Calculated properties

crystal	case	theory	remark	result
a-ZrO2 with a Cu3Hf metal gate	-	r2SCAN with HSE06 band edges	a learned potential made the glass; doubtful	hole barrier 4.045 eV
orthorhombic ZrSi (001)/hexagonal Zr3Al3C5 (0001) stack	-	r2SCAN+rVV10	-	work of separation 2.21 J/m²; shortest distance across 2.44 Å; contact potential 0.89 eV
1L PtSe2 supported on VTe2	-	r2SCAN+rVV10	-	unrelaxed work of separation 0.298 J/m²; spacing 3.41 Å; work function of the contact 4.829 eV; change of vacuum level on adding the sheet 0.130 eV
Al-doped NiSi(101)/Si(111) interface (Al on Si site)	incorporated dose: 1.95x10^14 at/cm2	HSE06 hybrid DFT	an idealized interface; the same calculation in r2SCAN failed its lab check	electron barrier 0.55 eV; hole barrier 0.61 eV
Hf5Si3 deposited on Si (100), with segregated N	-	r2SCAN with HSE06 band edges	this method failed its lab check	electron barrier 0.22 eV; hole barrier 0.90 eV
tetragonal FeGa3 (111) deposited on hexagonal WSe2 (0001)	-	r2SCAN+rVV10 with HSE06 band edges	-	valence offset (film less substrate) 0.33 eV; conduction offset (film less substrate) -0.16 eV
cubic Rb2PbCl6 (111) deposited on cubic Mg2Si (111)	-	r2SCAN+rVV10 with HSE06 band edges	-	valence offset (film less substrate) -2.19 eV; conduction offset (film less substrate) -0.45 eV
a-Al2O3 with a crystalline WZrC2 metal gate, interfacial oxygen 2 nm⁻²	-	r2SCAN meta-GGA	a learned potential made the glass	work function of the parted electrode 4.990 eV; unrelaxed work of separation 2.784 J/m²
cubic TmMg (110)/trigonal BaMg2Bi2 (0001) stack	-	r2SCAN+rVV10	-	shortest distance across 2.84 Å; interface dipole 0.65 eV
tetragonal CuMnAs (100)/cubic ZrO2 (111) stack	-	r2SCAN+rVV10	-	shortest distance across 1.95 Å; interface dipole 0.11 eV
cubic GaAs (110) deposited on tetragonal ZnGeAs2 (110)	-	r2SCAN+rVV10 with dielectric-dependent hybrid r2SCAN band edges	not checked against measurements	valence offset (film less substrate) -0.13 eV; conduction offset (film less substrate) 0.24 eV
orthorhombic Sc2Te3 (001)/tetragonal MgF2 (101) stack	-	r2SCAN+rVV10	-	work of separation 0.55 J/m²; shortest distance across 2.13 Å; interface dipole 0.56 eV
BaZrO3/Sr0.5Pb0.5Hf0.75Sn0.25O3 on a (001) LaInO3 substrate	-	a dielectric-dependent hybrid with spin–orbit coupling	this method failed a lab check: barrier for electrons	electron barrier from the first layer into the second 0.108 eV
Sc5Si3 deposited on Si (100), with segregated Ge	-	r2SCAN with HSE06 band edges	this method failed its lab check	electron barrier 0.19 eV; hole barrier 0.93 eV
TiSi (110) covered by Pb (111)	-	r2SCAN+rVV10	-	work of separation 1.22 J/m²; work of adhesion (at most twice the metal's surface energy) 0.93 J/m²; contact angle 0 degrees; spacing 2.11 Å
M'-type GdTaO4 (001)/α-CaF2 (110) stack	-	r2SCAN+rVV10	-	work of separation 1.07 J/m²; shortest distance across 2.16 Å; interface dipole 1.62 eV
P63/mmc Zn(0001) on P42/mnm SnO2(110)	-	r2SCAN+rVV10	this method failed a lab check: work of separation	work of separation 1.12 J/m²
AlxGa1−xN (x = 0.125)/In0.0625Al0.75Ga0.1875N on a (10−10) GaN substrate	-	HSE06 with spin–orbit coupling	this method failed a lab check: barrier for holes	hole barrier from the first layer into the second 0.335 eV
cubic Ca (100)/tetragonal LaCuOS (102) stack	-	r2SCAN+rVV10	-	shortest distance across 2.20 Å; interface dipole 0.51 eV
Pt in place of W at the interface of WSi2(110) on Si(111)	0.49×10¹⁴ per cm²	r2SCAN meta-GGA	another sort of site lies lower; an idealized interface; this method failed its lab check	shift of the electron barrier (doped less clean) -0.01 eV
orthorhombic SnS (100) deposited on tetragonal SnO2 (110)	-	r2SCAN+rVV10 with HSE06 band edges	this method missed its lab check	valence offset (film less substrate) 2.62 eV; conduction offset (film less substrate) 1.00 eV
C49-TiSi2 deposited on Si (100), with segregated Pd	-	r2SCAN meta-GGA	-	interface energy 1.33 J/m²
LaRu2 on AlGaN2(000-1)	-	r2SCAN with HSE06 band edges	this method failed its lab check	electron barrier 3.00 eV; hole barrier 1.18 eV
Hf5Ge3 on CdTe(001)	-	r2SCAN with HSE06 band edges	this method failed its lab check	electron barrier 0.48 eV; hole barrier 0.77 eV